crystal & system & functional & remark & result \\
\hline
amorphous oxide of In and Ga in the atomic ratio 2:1 & O atom (bonded to 2 In and 1 Ga; 3.45 Å from the defect) at interstitial H (charge +1; as a hydroxyl; nearest metals In at 2.3 Å, Ga at 2.4 Å, Ga at 2.7 Å, In at 3.0 Å and In at 3.2 Å) & LAK on r2SCAN geometries & such values missed their lab check; a learned potential made the glass & ¹⁷O C_Q 5.54 MHz \\
gaseous AsCl2(OiPr) & name: dichloro(isopropoxy)arsine & binary-encounter-Bethe (BEB) theory on G0W0 levels//ωB97X-D3(BJ) & not checked against measurements & 12 eV total electron ionisation (EI) cross-section 0.334 Å²; 15 eV total electron ionisation (EI) cross-section 2.56 Å²; 20 eV total electron ionisation (EI) cross-section 7.32 Å²; 30 eV total electron ionisation (EI) cross-section 14.1 Å²; 50 eV total electron ionisation (EI) cross-section 19.6 Å²; 70 eV total electron ionisation (EI) cross-section 20.6 Å² \\
Ir(111), with a quarter layer of O in fcc hollows (2×2) & C atom (in C4H11NSi; bonded to 2 H, N and C; one of 2 alike) of reacted SiH3(NEt2) (split into C4H11NSi (on Ir and O), OH (with O from the slab, with no bond to the surface) and H (on Ir)), coverage 0.98 per nm² & RPBE ΔSCF on r2SCAN+rVV10 geometries & its lab check passed, but had no case like this; other products may be lower & E$_B$(C 1s) (E$_F$ = 0, calibrated to one experimental line) 284.97 eV \\
hexagonal La$_2$O$_3$(0001) hydroxylated to 10.0 OH/nm² & reaction OH* + H2O2 → OOH* + H2O (surface group's replacement), 1.20 nm² surface cell & r2SCAN+rVV10 & not checked against measurements; a higher saddle may lie on the way; the barrier may be largely the molecule's release from another site; the product isn't quite the equation's & activation barrier from the adsorbed state 0.45 eV; apparent activation energy (TS relative to the separated reactants) -0.86 eV; energy barrier of the reverse surface reaction, from adsorbed products 0.00 eV; effective energy barrier including the desorption step (largest climb from any state to any later state) 0.92 eV \\